First-principles data

transition-state theory on r2SCAN+rVV10 predicts that the reaction N-H* + HfCp2Cl2 → N-Hf(C5H5)2Cl* + HCl (HfCp2Cl2 = dichlorobis(cyclopentadienyl)hafnium) at a full inhibitor layer of acetic acid (bound by AcOH + NH2* → C2H3O2* + NH3; 4.3 per nm²) on amorphous Si$_{3}$N$_{4}$ film surface with NH$_{2}$ and NH site densities of 4.3 and 4.3 nm⁻², respectively (supercell area 1.16 nm², p$_{gas}$ = 10 Pa) (remark: not checked against measurements; a higher saddle may lie on the way; a spectator ligand has slipped on or left its metal; its edge-sharing tetrahedra may be unusually reactive; one patch of a glass that a learned potential made; the slab has a lower form; with estimated vibrations) has a log10 of the prefactor of the reaction from the adsorbed state in s⁻¹ at 250 °C of 11.3 and a log10(k/s⁻¹) from the adsorbed state at 250 °C of -23.3.
transition-state theory on r2SCAN+rVV10 predicts that the reaction AlHMe2 → AlHMe* + Me* (AlHMe2 = hydridodimethylaluminium) on clean (111) surface of copper (supercell area 0.88 nm², p$_{gas}$ = 10 Pa) (remark: this method missed its lab check on sticking probabilities; with estimated vibrations) has a log10 of the prefactor of the reaction from the adsorbed state in s⁻¹ at 250 °C of 13.6 and a log10(k/s⁻¹) from the adsorbed state at 250 °C of 9.2.
transition-state theory on r2SCAN+rVV10 gives the reaction [C3H7O]* + Mo(CO)6 → [C3H7O]Mo(CO)5* + CO at a full inhibitor layer of isopropanol (bound by iPrOH → C3H7O* + ½ H2; 4.0 per nm²) on clean (110) surface of tungsten (supercell area 1.48 nm², p$_{gas}$ = 10 Pa) (remark: not checked against measurements; from a constrained structure, not a true saddle; the top may be a constrained point on the way into the layer; with estimated vibrations) a log10 of the prefactor of the reaction from the adsorbed state in s⁻¹ at 250 °C of 10.4 and a log10(k/s⁻¹) from the adsorbed state at 250 °C of -4.0.
transition-state theory on r2SCAN+rVV10 predicts that the reaction O-[C3H9Si]* + Mo(NMe2)4 → O-Mo(NMe2)3* + [C3H9Si]NMe2 (Mo(NMe2)4 = tetrakis(dimethylamido)molybdenum) at a full inhibitor layer of (dimethylamino)trimethylsilane (bound by SiMe3(NMe2) + H* → SiC3H9* + C2H7N; 2.8 per nm²), less one molecule per cell, on amorphous SiO$_{2}$ surface with an OH density of 4.1 nm⁻² (supercell area 1.45 nm², p$_{gas}$ = 10 Pa) (remark: not checked against measurements; from a constrained structure, not a true saddle; one patch of a glass that a learned potential made; the slab has a lower form; with estimated vibrations) has a log10 of the prefactor of the reaction from the adsorbed state in s⁻¹ at 250 °C of 9.9 and a log10(k/s⁻¹) from the adsorbed state at 250 °C of -11.5.
transition-state theory on r2SCAN+rVV10 gives the reaction PhCOOH → C7H5O2* + H* (by C-H scission; PhCOOH = benzoic acid) on bare Ru(0001) (1.01 nm² cell, gas at 10 Pa) (remark: this method missed its lab check on sticking probabilities; with estimated vibrations) a log10 of the prefactor of the reaction from the adsorbed state in s⁻¹ at 250 °C of 12.9 and a log10(k/s⁻¹) from the adsorbed state at 250 °C of 6.0.
transition-state theory on r2SCAN+rVV10 predicts that the reaction O-[C4H12NSi]* + Hf(NMe2)4 → O-Hf(NMe2)3* + [C4H12NSi]NMe2 (Hf(NMe2)4 = tetrakis(dimethylamido)hafnium) at a full inhibitor layer of bis(dimethylamino)dimethylsilane (bound by SiMe2(NMe2)2 + H* → SiC4H12N* + C2H7N; 1.7 per nm²), less one molecule per cell, on amorphous HfO$_{2}$ surface with an OH density of 6.7 nm⁻² (supercell area 1.19 nm², p$_{gas}$ = 10 Pa) (remark: not checked against measurements; from a constrained structure, not a true saddle; one patch of a glass that a learned potential made; with estimated vibrations) has a log10 of the prefactor of the reaction from the adsorbed state in s⁻¹ at 250 °C of 7.5 and a log10(k/s⁻¹) from the adsorbed state at 250 °C of -4.5.
transition-state theory on r2SCAN+rVV10 predicts that the reaction SiH3Me → SiH2Me* + H* (SiH3Me = methylsilane) on amorphous Al$_{2}$O$_{3}$ surface with an OH density of 7.2 nm⁻² (supercell area 1.11 nm², p$_{gas}$ = 10 Pa) (remark: this method missed its lab check on sticking probabilities; includes a surface proton's move; one patch of a glass that a learned potential made; the slab has a lower form; with estimated vibrations) has a log10 of the prefactor of the reaction from the adsorbed state in s⁻¹ at 250 °C of 10.5 and a log10(k/s⁻¹) from the adsorbed state at 250 °C of 0.9.
transition-state theory on r2SCAN+rVV10 predicts that the reaction [C2HN3]H* + RuO4 → [C2HN3]ORuO2(OH)* at a full inhibitor layer of 1,2,4-triazole (bound by triazole → C2H2N3* + ½ H2; 5.6 per nm²) on TiN (100), bare (supercell area 1.78 nm², p$_{gas}$ = 10 Pa) (remark: not checked against measurements; with estimated vibrations) has a log10 of the prefactor of the reaction from the adsorbed state in s⁻¹ at 250 °C of 11.7 and a log10(k/s⁻¹) from the adsorbed state at 250 °C of -2.6.